intermetallic LiRhIn₂ (#225), r2SCAN-relaxed structure | HSE | specific Sharvin conductance, (001) plane 0.803 ×10¹⁵ S/m² | specific Sharvin conductance, (110) plane 0.773 ×10¹⁵ S/m² | specific Sharvin conductance, (111) plane 0.807 ×10¹⁵ S/m²
aluminum nitride (AlN) (#186), ordered alloy with yttrium at a site fraction x = 1/2 on the aluminum sublattice, wurtzite-type, uncharged AlYN₂ cell in space group P3m1 with full (0001) monolayers of Y, [0001] tensile loading with all other stresses relaxed to zero | r²SCAN (remark: not checked against measurements; earlier instabilities weren't tested) | theoretical tensile strength, taken at the first true-stress peak 26.3 GPa | engineering tensile strain at peak stress 17.5 % | relative change in ideal tensile strength (ITS) compared with the undoped material -38.5 %
gaseous VI, name: vanadium monoiodide | CCSD(T)//ωB97X-D3(BJ) (remark: not checked against measurements; not a one-electron transition, so may not be a spectrum's first strong band) | ionization energy without geometry relaxation 7.25 eV
the 180° domain wall on (010) in polar orthorhombic (Pca21) Hf0.750Zr0.250O2, with the tetragonal pattern kept and the polar layers in register, one random arrangement of 216 sites | r2SCAN+rVV10 | cell length a (monodomain) 5.241 Å | lattice constant b (of a single domain) 5.028 Å | single-domain lattice constant c 5.053 Å
C40 TaGe₂, r2SCAN-relaxed structure | r2SCAN + spin-orbit coupling + Boltzmann transport with a constant mean free path (remark: the same calculation in r2SCAN missed its lab check) | apparent carrier conc. n_Hall at 295 K (from magnitude of avg. RH) 1.50 ×10²² cm⁻³ | Hall-effect mobility at 295 K per nm of carrier mean free path 2.31 cm²/Vs
4H-SiC, Cᵢ, 4H polytype, charge 0, spin 1, about Cs symmetry, nucleus: C with 4 Si at 1.86 to 1.89 Å, 2.77 Å from the atom with the most spin, mean of 2 alike | DD-PBE0 on HSE06 geometries | ¹³C Fermi contact term a 11.7 MHz | anisotropic ¹³C HFC A_aniso (A∥ = A_iso + 2A_aniso) 1.73 MHz | local spin population from Voronoi analysis 0.032 electrons
amorphous indium gallium zinc oxide with an atomic ratio of In:Ga:Zn = 1:1:2, O atom (bonded to 2 Ga and 1 Zn; 2.65 Å from the defect) at an O vacancy holding one H (charge -1; as H on metal; the missing O was bonded to 2 Ga and 1 Zn; nearest metals In at 1.8 Å, Zn at 2.1 Å, Ga at 2.7 Å, In at 3.0 Å and Ga at 3.1 Å) | HSE06 on r2SCAN geometries (remark: such values missed their lab check; a learned potential made the glass; it may ionize in a larger cell; metals trap two of the electrons, and in HSE06 such forms are almost never as stable as charge +1) | ¹⁷O quadrupole coupling constant (C_Q) -3.87 MHz
pair of neutral Ni and Kr atoms in vacuum, spin treatment: unrestricted, state: lowest found | scalar-relativistic r2SCAN | net number of unpaired electrons at 2.2 Å 2 | net number of unpaired electrons at 2.4 Å 2 | net number of unpaired electrons at 2.6 Å 2 | net number of unpaired electrons at 2.8 Å 2